Computed values

We ran r2SCAN+rVV10 on C28H26N4O8 (P-1) and found that its hole mass 21° off [110] is 11 mₑ, its hole mass 24° off [1−10] is 28 mₑ and its hole mass 10° off [101] is 48 mₑ.
We ran r2SCAN+rVV10 on SnC5ONH4SCl (P-1) and found that its hole eff. mass (10° from a) is 1.0 mₑ, its hole mass 13° off the ab-plane normal is 3.2 mₑ and its hole mass m_h at 10° off the b-axis is 5.4 mₑ.
We ran r2SCAN+U on Ta2NiCa2O8 (C2/c) and found that its hole mass 15° off the ab-plane normal is 2.3 mₑ, its hole eff. mass (15° from a) is 6.3 mₑ and its hole mass along the b-axis is 17 mₑ.
When K2AlCO7P (P21/m) is calculated with DFT-r2SCAN, the hole eff. mass (a direction) is 7.8 mₑ and the hole mass along the b-axis is 31 mₑ.
When KFr4P4 (Cm) is calculated with r2SCAN+rVV10, the hole effective mass along the c axis is 0.66 mₑ, the hole mass along the b-axis is 2.9 mₑ and the m_h* normal to the bc plane is 32 mₑ.
When V3Tl2KF12 (R-3m) is calculated with r2SCAN+U, the m* of holes parallel to the (001) plane is 4.2 mₑ.
When NaPuMo2O8 (I-4) is calculated with DFT-r2SCAN, the m* of holes parallel to the (001) plane is 20 mₑ.
We ran r2SCAN+rVV10 on Cs3Mg2PuCl9 (P-3m1) and found that its m* of holes parallel to the (001) plane is 44 mₑ.
We ran r2SCAN+U on VCr2InO6 (R3) and found that its m* of holes parallel to the (001) plane is 41 mₑ.
When GdNa3Br6 (P21/c) is calculated with r2SCAN+rVV10, the hole mass 4° off the ab-plane normal is 0.87 mₑ, the hole eff. mass (4° from a) is 4.0 mₑ and the hole mass along the b-axis is 5.8 mₑ.
When indium(II) selenide (Pnnm) is calculated with r2SCAN+rVV10, the hole eff. mass (a direction) is 0.26 mₑ, the hole effective mass along the c axis is 0.36 mₑ and the hole mass along the b-axis is 0.76 mₑ. Measurements on InSe (γ, R3m) find a hole mass of 0.73 m_e (in the basal plane, photoluminescence) and a hole mass of 0.17 m_e (along c, photoluminescence).
We ran DFT-r2SCAN on tribarium diarsenate (R-3m) and found that its m* of holes parallel to the (001) plane is 6.7 mₑ and its hole effective mass along the c axis is 2.1 mₑ.
We ran DFT-r2SCAN on α-copper diarsenate and found that its hole eff. mass (16° from a) is 2.1 mₑ and its hole mass 16° off the ab-plane normal is 12 mₑ.
We ran DFT-r2SCAN on K3BiO4 (P-1) and found that its hole eff. mass (a direction) is 2.2 mₑ and its hole mass 20° off the ab-plane normal is 31 mₑ.
When Ba2In2O5 (Pmm2) is calculated with DFT-r2SCAN, the hole effective mass along the c axis is 0.43 mₑ and the hole eff. mass (a direction) is 0.50 mₑ.
We ran r2SCAN+U on Fe10OF19 (Amm2) and found that its hole mass along the b-axis is 31 mₑ.
When CaVC2O6 (R-3) is calculated with r2SCAN+U, the m* of holes parallel to the (001) plane is 13 mₑ.
We ran DFT-r2SCAN on CuLi2SiS4 (Pmn21) and found that its hole eff. mass (a direction) is 0.51 mₑ, its hole effective mass along the c axis is 4.2 mₑ and its hole mass along the b-axis is 8.1 mₑ.
When Zr2MnK2S6 (C2/m) is calculated with r2SCAN+rVV10, the hole mass along the b-axis is 3.1 mₑ and the hole eff. mass (a direction) is 5.4 mₑ.
When C17H15ClCuN2O2 (P-1) is calculated with r2SCAN+rVV10, the hole eff. mass (a direction) is 1.4 mₑ and the m_h* (3° from b*) is 47 mₑ.
When tellurium(IV) bromide (C2/c) is calculated with r2SCAN+rVV10, the hole band mass in a direction inclined at 7° to [001] is 2.1 mₑ, the hole mass along the b-axis is 4.2 mₑ and the hole effective mass at 7 degrees from the direction perpendicular to the bc plane is 7.7 mₑ.
When Na3In2CrO6 (C2/m) is calculated with r2SCAN+U, the hole mass along the b-axis is 2.9 mₑ and the hole eff. mass (4° from a) is 7.6 mₑ.
We ran r2SCAN+U+rVV10 on CaMn2I6 (P-31m) and found that its m* of holes parallel to the (001) plane is 2.2 mₑ.
When ordered Ba0.5Ca0.5AgAs (P-3m1) is calculated with r2SCAN+rVV10, the m* of holes parallel to the (001) plane is 0.12 mₑ and the hole effective mass along the c axis is 0.71 mₑ.